First-principles data

At the LAK level, Nb2Ta4TiHfC8 (P-1, triclinic) (remark: doubtful: it includes the strain energy of another functional's geometry) shows a formation energy of -0.78 eV atom⁻¹.

At the PBE+D3(BJ) level, a sheet of H4MgCdO4 (C2/m) (2 layers) shows an electron band mass of 0.45 m_e.